Calculated properties

Compound, Case, Theory, Remark, s-orbital spin population in the atom's PAW sphere [electrons], l = 1 projected spin population in the atom's PAW augmentation sphere [electrons]
amorphous InGaZnO4, "O atom (neighbours Ga at 1.81 Å (which has 3 O), Zn at 2.06 Å (4 O), In at 2.19 Å (5 O); 2.81 Å from the defect) at an O vacancy (charge +1; the missing O was bonded to 1 In, 1 Ga and 2 Zn; nearest metals Ga at 1.8 Å, Zn at 2.1 Å, Zn at 2.1 Å, In at 2.7 Å and In at 3.2 Å)", DFT-r2SCAN, a learned potential made the glass; this form is never the stable one in HSE06, 0.006, 0.080